Simulation summary

DFT (PBEsol) run on LaYAg₂W₄O₁₆ in C2 finished: mixing energy relative to LaAgW₂O₈ and YAgW₂O₈ in the C2/m structure = 5.589 meV atom⁻¹